DFT results

[HSE06 hybrid DFT] hydrogen interstitial (H_i) in amorphous Ga₂O₃, average over 14 sites with 1 Ga around the site (remark: a learned potential made the glass; probably too shallow; leaves out levels buried in the valence band): filled Kohn-Sham level of H relative to the conduction band minimum (charge -1) = -3.04 eV
[HISS] low-density amorphous InGaZnO₄ (mass density 5.24 g/cm³) containing an H_i defect, mean of the values at the individual sites (remark: a learned potential made the glass; leaves out levels buried in the valence band, so may be too shallow): filled Kohn-Sham level of H relative to the conduction band minimum (charge -1) = -2.87 eV
[HSE06 hybrid DFT] a-In-Zn-O (In:Zn = 1:1) containing an H_i defect, mean over 6 sites with 1×In + 1×Zn around each (remark: a learned potential made the glass; probably too shallow; leaves out levels buried in the valence band; some of its traps are shallow in r2SCAN, and may ionise in a larger cell): filled Kohn-Sham level of H relative to the conduction band minimum (charge -1) = -1.57 eV
[HSE06 hybrid DFT] a-In-Ga-O (In:Ga = 3:1) containing an H_i defect, average over 18 sites with 2 In around the site (remark: a learned potential made the glass; probably too shallow; leaves out levels buried in the valence band; some of its traps are shallow in r2SCAN, and may ionise in a larger cell): filled Kohn-Sham level of H relative to the conduction band minimum (charge -1) = -1.70 eV
[HSE06 hybrid DFT] interstitial H in amorphous In2O3, mean over 16 sites with 2 In around the site (remark: a learned potential made the glass; probably too shallow; leaves out levels buried in the valence band): filled Kohn-Sham level of H relative to the conduction band minimum (charge -1) = -1.52 eV
[HSE06 hybrid DFT] H at an interstitial site in amorphous In-Ga-Zn oxide (In:Ga:Zn = 1:4:1 at. ratio), mean over 8 sites with 1×Ga + 1×Zn around each (remark: a learned potential made the glass; probably too shallow; leaves out levels buried in the valence band): filled Kohn-Sham level of H relative to the conduction band minimum (charge -1) = -2.46 eV
[HSE06 hybrid DFT] interstitial H in amorphous In-Ga oxide (In:Ga = 1:5), mean over 5 sites with 1 In + 1 Ga around the site (remark: a learned potential made the glass; probably too shallow; leaves out levels buried in the valence band): filled Kohn-Sham level of H relative to the conduction band minimum (charge -1) = -2.77 eV